Calculated properties

formula & symmetry & system & functional & volume [Å3/atom] \\
\hline
AsOBr & #129 & - & vdW-DF-cx & 17.6 \\
MgZnO2 & #21 & - & r²SCAN & 11.8 \\
Ga2AlP2Sb & #156 & under an applied pressure of 3 GPa & GGA-PBEsol & 22.0 \\
InAlSb2 & Pmmn & - & LDA & 24.4 \\
La2Fe2Al2C & #12 & +1.6% (001) biaxial strain & LDA & 18.1 \\
Ba3Sr3As2PBr3 & #8 & - & PET-MAD-S 1.6 (machine-learned potential) & 35.5 \\
CsRbCaClI3 & #44 & - & r²SCAN & 45.2 \\
K3ScCl6 & R-3 & +2.4% uniaxial strain along [0001] & GGA-PBEsol & 30.2 \\